DFT results

r2SCAN+rVV10 shifted to the HSE06 gap run on Y2SnAt2 in R-3m finished: theoretical E_onset − E_g = 0.58 eV, direct absorption edge (α = 10 μm⁻¹) = 0.96 eV, linear absorption coefficient (direct transitions, 589 nm) = 21 per μm, theoretical maximum power conversion efficiency of a 0.5 μm thick solar cell from direct absorption = 5.2 %
r2SCAN+U shifted to the HSE06 gap run on V3BO6 in Pnma finished: theoretical E_onset − E_g = 0.15 eV, direct absorption edge (α = 10 μm⁻¹) = 2.55 eV, linear absorption coefficient (direct transitions, 589 nm) = 0.00 per μm, theoretical maximum power conversion efficiency of a 0.5 μm thick solar cell from direct absorption = 16.8 %